At the LAK on r2SCAN geometries level, an In atom (neighbours O at 2.09, 2.10 and 2.15 Å; H at 1.75 Å; nearest metal Ga at 3.05 Å; 1.75 Å from the defect) at an O vacancy holding one H (charge 0; as H on metal; the missing O was bonded to 2 In and 2 Zn; nearest metals In at 2.1 Å, Zn at 2.4 Å, In at 2.4 Å, Zn at 2.6 Å and Ga at 4.1 Å) in amorphous InGaZnO4 of low density (5.24 g/cm³) (remark: a learned potential made the glass; this form is never the stable one in HSE06) shows a s contribution to the local spin moment in the PAW sphere of 0.031 electrons, a p contribution to the atom's net spin in its projector augmented-wave (PAW) sphere of 0.022 electrons and a d contribution to the atomic spin moment inside the PAW sphere of 0.000 electrons.

At the rev-vdW-DF2//r2SCAN+rVV10 level, the reaction Zn-O-H* + Hf(NMe2)4 → Zn-O-Hf(NMe2)3* + HNMe2 (next cycle's ligand exchange; following O-H* + ZnMe2 → O-ZnMe* + CH4 and then O-ZnMe* + H2O → O-Zn(OH)* + CH4; the grafted Zn is bonded to one O and one OH of the surface) on α-cristobalite SiO<sub>2</sub>(101) surface with a single-silanol density of 4.9 nm⁻² (periodic surface cell, 1.63 nm²) (remark: not checked against measurements) shows an energy of adsorption before reaction, with negative values for bound states of -1.75 eV, a reaction energy after desorption of the gaseous product, relative to the separated reactants of -1.36 eV, a reaction energy ΔE, separated reactants → adsorbed products (before desorption) of -2.52 eV and an energy of desorption of the gaseous product of 1.16 eV.